Calculated properties

compound & symmetry & system & experiment & functional & remark & calculated band gap [eV] \\
\hline
intermetallic CaAg$_{4}$Zn$_{2}$ & I4/mmm & - & - & HSE06 & - & 0.00 \\
CuPS & Pnma & (010) surface, 7.1 Å film & - & HSE03 & - & 0.16 \\
intermetallic ZrNi$_{2}$Cu & I4/mmm & - & - & HSE03+SOC & - & 0.00 \\
In$_{5}$N$_{3}$As$_{2}$ & R$\bar{3}$m & (11$\bar{2}$0) slab, 5.2 Å thick & - & HSE06 & - & 0.27 \\
molybdenum ruthenium germanide (MoRuGe$_{4}$) & P2$_{1}$/m & (0 1 0) slab, 5.2 Å thick & - & vdW-DF-C09 & - & 0.00 \\
HfTiTe2 & P-62m & - & - & rev-vdW-DF2 & - & 0.00 \\
TaNb3Ni4Pt4 & Pmm2 & - & - & MS-PBEl & - & 0.00 \\
intermetallic ScAgSn & P$\bar{6}$m2 & (11$\bar{2}$0) slab, 9.3 Å thick & - & WC & - & 0.00 \\
O3-type sodium titanium disulfide & - & (11$\bar{2}$0) slab, 10.4 Å thick & - & HSE06 & - & 0.00 \\
intermetallic La$_{8}$PdSn$_{2}$ & C2/m & - & - & HSE06 & - & 0.00 \\
HfZrSeTe3 & Cm & sheet, 1 layer & - & vdW-DF-C09 & - & 0.00 \\
cesium scandium manganese bromide (CsScMnBr$_{6}$) & P312 & (11$\bar{2}$0) slab, 6.8 Å thick & - & HSE06 & - & 4.38 \\
intermetallic Ti$_{3}$AuAl$_{2}$ & Cmmm & (0 1 0) slab, 17.6 Å thick & - & r2SCAN+SOC & - & 0.00 \\
CsClF & I4/mmm & (110) surface, 6.0 Å film & - & r2SCAN & - & 3.54 \\
barium copper tin antimonide (BaCuSnSb) & Cmcm & - & - & r2SCAN+rVV10 & - & 0.00 \\
intermetallic SrAg$_{3}$Ga$_{4}$ & P4/mmm & - & - & r2SCAN & - & 0.00 \\
silver palladium fluoride (Ag$_{2}$PdF$_{4}$) & - & slab model of the (010) surface, ca. 9 Å thick, in the ordered crystal's own setting, outermost F sites occupied by Br & - & HSE06 & - & 2.72 \\
alpha-zirconium nitride iodide & Pmmn & - & - & DD-r2SCANH & - & 2.60 \\
intermetallic Y$_{4}$CuIn & P2$_{1}$/m & (1 1 0) slab, 8.3 Å thick & - & N12 & - & 0.00 \\
cesium magnesium thallium fluoride (CsMgTlF$_{4}$) & I4mm & - & - & PBEsol & - & 4.22 \\
Al3BN2P2 & P3m1 & (11-20) surface, 8.2 Å film & - & r2SCAN+D3(BJ)-ATM & - & 1.55 \\
cesium potassium rhodium fluoride (Cs$_{2}$KRhF$_{6}$) & Fm$\bar{3}$m & (1 1 0) slab, 6.4 Å thick & - & HSE06 & - & 4.39 \\
intermetallic Ca$_{3}$Pd$_{2}$Au & P4/mmm & (1 1 0) slab, 4.9 Å thick & - & PBEsol & - & 0.00 \\
Zr4Co3RuSi4 & P-1 & - & - & r2SCAN+rVV10 & - & 0.00 \\
Ra2MgF6 & I4/mmm & - & - & r2SCAN & - & 7.38 \\
intermetallic MgCu$_{5}$ & - & slab model of the (110) surface, ≈10-Å-thick layer, film plane {311} in the underlying cubic frame, outermost Cu exchanged for Au & - & SOGGA & - & 0.00 \\
barium iridium oxide (Ba$_{2}$IrO$_{6}$) & Fm$\bar{3}$m & - & - & HSE06 & - & 0.00 \\
intermetallic NiTi & Pnma & (0 1 0) slab, 4.1 Å thick & bulk NiTi (austenite, Pm-3m): band gap 0 eV (metallic, no gap) & HSE06 & - & 0.00 \\
strontium gold silicide (SrAu$_{6}$Si) & R$\bar{3}$m & (10$\bar{1}$0) slab, 9.7 Å thick & - & HSEsol & - & 0.00 \\
PbFe2SnO6 & Pmn21 & - & - & PBEsol & not the ground state & 0.00 \\
In$_{2}$AsBi & I$\bar{4}$2d & - & - & PBEsol+D3 & - & 0.00 \\
intermetallic Ti$_{4}$VMo & Amm2 & - & - & PBEsol & - & 0.00 \\